Simulation summary

DFT (PBEsol) predicts that PtAlSn [F-43m, cubic] has an excess enthalpy over a mechanical mixture of Fm-3m PtSn2 and Fm-3m PtAl2 of 10.37 meV per atom.